First-principles data

TaSi (space group Pnma) was studied in r2SCAN-L, where its E_f equals -0.32 eV/atom.